Computed values

Task: estimate the r2SCAN result for Na at an interstitial site in hafnon (hafnium orthosilicate) (lowest-energy state along the hop path) (remark: not checked against measurements).
Answer: trace of the relaxation volume tensor for q = +1, EF at the VBM 7.9 Å^3 and relaxation volume (charge state +1, electron reservoir at the CBM) 11.8 Å^3

Task: estimate the TASK on r2SCAN geometries result for ZnO (space group P63mc) doped with 1.2×10²¹ cm⁻³ La (2.78% of the Zn sublattice) (periodic dopants in the neutral charge state, lattice vectors of the r2SCAN-relaxed undoped host, spin-orbit effects omitted) (remark: not checked against measurements).
Answer: EF − EC (rigid-band approximation, undoped host at the same electron concentration) 1.139 eV and rigid-band density of states at the Fermi level of the undoped host at the same electron concentration 2e+21 per eV per cm³

Task: estimate the transition-state theory on r2SCAN+rVV10 result for MoO2Cl2 adsorbed on a full inhibitor layer of methanesulfonic acid (bound by MeSO3H + OH* → CH3SO3* + H2O; 3.6 per nm²) on amorphous Al2O3 with 7.2 OH per nm² (1.11 nm² cell, gas at 10 Pa) (remark: not checked against measurements; one patch of a glass that a learned potential made; the slab has a lower form; with estimated vibrations).
Answer: log10 of the equilibrium fractional coverage by the intact molecule at 400 °C, ignoring reactions -7.2

Q: What does PBEsol on rescaled r2SCAN geometries give for an unsupported Ø 0.58 nm nanowire with [110] axial orientation, made of WSi2 (tungsten disilicide) [No. 139] (9 atoms per unit cell, composition W3Si6) (remark: this method missed its lab check on elements' work functions; partly reconstructed from the ideal cut)?
A: The Φ is 4.77 eV.

Q: What does rev-vdW-DF2//r2SCAN+rVV10 give for MoO2Cl2 adsorbed on a full inhibitor layer of trichloro(propyl)silane (bound by Si(nPr)Cl3 → SiC3H7Cl2* + Cl*; 1.7 per nm²), less one molecule per cell, on pristine TiN(100) (1.78 nm² surface unit cell) (remark: not checked against measurements; its electronic state is in doubt)?
A: The adsorption energy of the intact molecule, negative when bound is -3.66 eV.

Task: estimate the rev-vdW-DF2 result for the step in which adsorbed RhCl(PF3)2 and adsorbed Al react to give adsorbed Rh(PF3)2 and adsorbed AlCl on Rh(111).
Answer: length of the breaking Rh-Cl bond in the transition state 2.63 angstrom, Cl-Al separation at the saddle point for the nascent bond 2.77 angstrom, magnitude of the TS imaginary frequency with the slab atoms held fixed 87 cm-1, q_Bader(ads) at the TS 0.80 e and ΔZPE‡ (forward) -0.01 eV

Task: estimate the r2SCAN result for the F_O defect in a-In-Ga-Zn-O with a cation ratio of In:Ga:Zn = 1:1:4 (at an O site with original Zn–O bonds of 1.97 and 1.97 Å and In–O bonds of 2.08 and 2.48 Å) (remark: a learned potential made the glass; not checked against measurements; one site in one model; in a larger cell the conduction band may take its electrons).
Answer: charge-state transition level (1+/1−) under the CBM -1.14 eV

Q: What does PBE0-D3(BJ)/SMD//B3LYP-D4 give for Si-O hydrolysis in SiF3-OSi(NH2)3 (SiON cluster model, aqueous, H3PO4-assisted) (microsolvated by 3 extra waters, 1 mol/L etchant, associative route) (remark: this method missed its lab check; no saddle was found, so a constrained structure stands in for it)?
A: The first transition-state free energy referenced to the reactants at infinite separation (silicon–oxygen bond formation, 25 °C) is 1.1 kJ mol⁻¹.

Task: estimate the ωB97M-V//ωB97X-D3(BJ) result for the unimolecular dissociation pathway BCl2(O2CH)⁻ → O2CH⁻ + BCl2 in vacuum (remark: not checked against measurements).
Answer: ΔE_diss(0 K) 3.01 eV

Task: estimate the LAK on r2SCAN geometries result for an O atom (bonded to 4 Ga; 2.21 Å from the defect) at an O vacancy holding two H (charge 0; as two H on metals; the missing O was bonded to 3 Ga; nearest metals Ga at 1.7 Å, Ga at 1.9 Å, Ga at 2.1 Å, Ga at 2.9 Å and Ga at 3.2 Å) in Ga2O3 in the amorphous phase (remark: such values missed their lab check; a learned potential made the glass).
Answer: ¹⁷O QCC (C_Q) 3.57 MHz

Task: estimate the rev-vdW-DF2 result for the band of the C-H stretch of CH3 bonded to C (the highest in wavenumber of 3 such; one mode per cell) at the reacting site after the step Hf(NEtMe)4 → Hf(NEtMe)3* + NEtMe* on bare β-Si3N4(0001) (1.5 nm² cell) (remark: such values missed their lab check in r2SCAN+rVV10; the product may have lower forms).
Answer: ν̃_harm 3023 cm-1

Task: estimate the PBEsol + Landauer transport result for interstitial C impurity at the asymmetric Σ75 grain boundary (3 -4 0)/(2 -11 10) of bcc Mo, misorientation angle 52.2° (site no. 118 of 140 in order of increasing energy from a machine-learning potential, 0.67 solutes per nm²) (remark: the same calculation in r2SCAN missed its lab check on pure metals' clean boundaries).
Answer: solute-induced increase in specific grain boundary resistance 0.027 fΩ m², Sharvin-corrected specific resistance 0.933 fΩ m², mean electron reflection probability for incidence from the (3 -4 0) grain 53.5 %, mean electron reflection probability for incidence from the (2 -11 10) grain 52.8 % and Landauer conductance per unit area 0.5695 ×10¹⁵ S/m²

Q: What does rev-vdW-DF2 give for PF3 on CO/Ir(111) at a precoverage of 5.6 CO/nm² (1.61 nm² surface supercell)?
A: The net charge of the adsorbed species by Bader analysis is 0.15 e, the change in work function due to adsorption is -0.04 eV and the harmonic ν_max of the adsorbate is 845 cm-1.

Q: What does r2SCAN give for a freestanding (111) thin film (t = 1.89 nm) of Al3Sc (scandium trialuminide) [No. 221] (slab of 8 atomic layers, ordered H adlayer (3.5 atoms/nm²) on the top surface, 300 K, transport along [10-1]) (remark: not checked against measurements)?
A: The G_ball/W (ΔEF = -0.2 eV) is 9.93 G₀/nm, the G_ball/W (ΔEF = -0.1 eV) is 8.84 G₀/nm, the G_ball/W (ΔEF = +0.1 eV) is 8.93 G₀/nm and the G_ball/W (ΔEF = +0.2 eV) is 8.83 G₀/nm.

Task: estimate the ωB97M-V/SMD//B3LYP-D4 result for Si–O bond cleavage by aqueous HF2⁻ in the low-k organosilicate cluster model Si(CH3)2(OH)-OSi(OH)3 (adduct-free direct pathway, 1 M etchant, 3 added explicit waters) (remark: this method missed its lab check; a lower path may exist).
Answer: Gibbs free energy barrier at 25 °C (largest rise from the reactants or any preceding minimum) 79.0 kJ mol⁻¹, per-bond log10 TST rate (rate in s⁻¹) for 1 M etchant at T = 25 °C -1.1 and per-bond log_10(k_TST/L mol⁻¹ s⁻¹) at 25 °C in the dilute limit -1.1

Task: estimate the PBE0-D3(BJ)/SMD//B3LYP-D4 with no outer waters result for the aqueous conversion of [Ce(SO4)2(OH)(H2O)5]²⁻ (dodecahedral, doublet, ligand bound by 2 sulfuryl O) to [Ce(SO4)2(OH)(H2O)4]²⁻ (dodecahedral, doublet, ligand bound by 3 sulfuryl O) (balanced by liquid water; ligand, in any protonation state: sulfate) (remark: not checked against measurements).
Answer: standard free energy change ΔG° at 25 °C -15.0 kJ mol⁻¹

Q: What does r2SCAN+rVV10 give for wurtzite AlN with Be on 2.08% of the cation sites and O on 2.08% of the anion sites (stress-free, one quasi-random Al47BeN47O cell)?
A: The piezoelectrically stiffened longitudinal sound velocity along the c axis is 11.21 km s⁻¹.

Task: estimate the ωB97M-V//ωB97X-D3(BJ) result for the gas-phase dissociative electron attachment e⁻ + SnBr4 → SnBr3 + Br⁻ (remark: not checked against measurements).
Answer: thermodynamic energy threshold E_thr at 0 K -0.35 eV

Q: What does r2SCAN+rVV10 give for the reaction Si-O + HF → Si-F + H-O of one molecule with one Si-O bond in densified form of amorphous SiO2 (at one Si–O–Si linkage of 123°, 1.64 Å breaking bond selected for a low-energy final state, target Si bonded to 4 O, leaving O to 2 Si) (remark: barely checked against measurements; the glass is a bond-switching model; probably about 0.2 eV too low, to judge by coupled cluster on molecules; a higher saddle may lie on the way)?
A: The TS energy (relative to the isolated molecule and bare glass) is 0.52 eV and the Ea (from the molecule's lowest state next to the bond) is 0.50 eV.

Task: estimate the DD-PBE0 on r2SCAN geometries result for an extra Cu atom in amorphous Hf2Si2O5N2 (charge +1, mean over cells) (remark: not checked against measurements; a learned potential made the glass).
Answer: ΔE‡ for 10 Å migration from the lowest-energy site 1.49 eV

Q: What does PW6B95-D3(BJ)//ωB97X-D3(BJ) give for the abstraction MoCl5(g) + H(g) → MoCl4(g) + HCl(g) (remark: the same calculation in ωB97M-V missed its lab check on transition metals' reaction enthalpies)?
A: The enthalpy change from reactants to products at 298 K is -248.6 kJ mol⁻¹.

Task: estimate the optB88-vdW//rev-vdW-DF2 result for an adlayer of atomic C on N-terminated ε-TaN(10-11) (1.12 nm² cell) (remark: not checked against measurements; lies above a mixture of thinner and denser layers in rev-vdW-DF2).
Answer: adlayer formation energy per adsorbate at 4.5/nm², with gaseous CH4 and H2 as reference states 2.23 eV and adlayer formation energy per adsorbate at 5.4/nm², with gaseous CH4 and H2 as reference states 2.38 eV

Task: estimate the HSE06-D3(BJ) on r2SCAN+rVV10 geometries result for a single Br atom on freestanding graphene with a pore formed by removing one C₆ ring and replacing the 6 edge atoms with N (at its landing site).
Answer: net spin moment 1 μB

Task: estimate the r2SCAN + dilute-defect thermodynamics result for a native Al interstitial in Zr4Al3 [No. 191] (remark: not checked against measurements; a host atom left its site as it relaxed).
Answer: effective E_f of the defect in stoichiometric material at low T 4.31 eV

Task: estimate the PBE0-D3(BJ)//ωB97X-D3(BJ) result for SnF(OH)3(g) dissociating to SnF(OH)2(g) and OH(g) (remark: not checked against measurements).
Answer: bond dissociation energy (BDE) at 0 K 3.54 eV

Q: What does transition-state theory on r2SCAN+rVV10 give for the reaction [C5H7O2]* + Hf(NMe2)4 → NMe2* + [C5H7O2]Hf(NMe2)3* (Hf(NMe2)4 = tetrakis(dimethylamido)hafnium) at a full inhibitor layer of acetylacetone (enol) (bound by Hacac → C5H7O2* + H*; 2.6 per nm²) on bare C54 TiSi2(001) surface (lateral cell area 1.57 nm², under 10 Pa of gas) (remark: not checked against measurements; from a constrained structure, not a true saddle; the slab has a lower form; with estimated vibrations)?
A: The log10 of the forward prefactor in s⁻¹ at 250 °C, with the adsorbed state as the initial state is 8.1 and the decadic logarithm of the rate coefficient in s⁻¹ for reaction out of the adsorbed state at 250 °C is -9.9.

Q: What does rev-vdW-DF2 give for Al(CH2CHCH2)(C2H5) adsorbed on Al/Ni-terminated NiAl(110)?
A: The net charge of the adsorbed species by Bader analysis is 0.35 e, the adsorption-induced work function shift Δφ for a surface area of 0.94 nm² per adsorbate is -0.62 eV and the harmonic ν_max of the adsorbate is 3095 cm-1.

Q: What does LAK + Boltzmann transport with a constant relaxation time give for BaAuSn3 [No. 107] (r2SCAN-optimized geometry) (remark: the same calculation in r2SCAN missed its lab check on Hall coefficients for a constant mean free path; so anisotropic that a polycrystal's value can lie far from the mean)?
A: The initial slope dρ_H/dB of the ordinary Hall resistivity for B ∥ a at 295 K (negative if electron-like) is 9.46 ×10⁻¹⁰ m³/C, the ordinary weak-field Hall coefficient at 295 K with the field along the c axis (negative for electron-like carriers) is 7.94 ×10⁻¹⁰ m³/C and the orientationally averaged weak-field ordinary Hall coefficient at 295 K is 8.95 ×10⁻¹⁰ m³/C.

Q: What does r2SCAN give for the coherent (111) twin boundary in AlAs (aluminum arsenide) [No. 216] (ortho-twin, ε∥ = −2% (biaxial))?
A: The excess volume per unit fault area, ΔV/A is 0.007 angstrom and the −eΔφ across the fault, going toward the cation face (φ = electrostatic potential) is 0.016 eV.

Q: What does HSE06 on r2SCAN geometries give for an In atom (bonded to 6 O at 2.17 to 2.36 Å) in amorphous InGaZnO4 (defect-free, quenched sample 1) (remark: such values missed their lab check, which had only other elements; a learned potential made the glass; the sign means little, as η is near 1)?
A: The ¹¹⁵In NMR quadrupolar coupling parameter C_Q is 110 MHz.

Q: What does harmonic transition-state theory on r2SCAN+rVV10//rev-vdW-DF2 give for cyclo[C(CC)CHCHCHCHCH]* → cyclo[C(CC)CCHCHCHCH]* + H* on Ru(10-15) (remark: the same calculation in rev-vdW-DF2 missed its lab check on barriers)?
A: The log10 of the forward rate coefficient in s⁻¹ at 200 °C is 6.5, the log10 of the forward rate coefficient in s⁻¹ at 300 °C is 7.6, the log10 of the forward rate coefficient in s⁻¹ at 400 °C is 8.4 and the log10(k_rev/s⁻¹) at 300 °C, per site at unit coverages is 6.6.

Task: estimate the LAK on r2SCAN geometries result for a Ga atom (bonded to 5 O at 1.86 to 2.00 Å) in amorphous mixed oxide of indium, gallium and zinc in the atomic proportions 1:2:1 (sample 3, generated by quenching, no defect introduced) (remark: such values missed their lab check; a learned potential made the glass).
Answer: ⁷¹Ga C_Q 14.1 MHz